Calculated properties

Calculations on Cd4SbAsI2 (I-4) with r²SCAN+SOC yield a Cd2AsI–Cd2SbI mixing energy (I-42d endmembers as reference) of 1.800 meV atom⁻¹.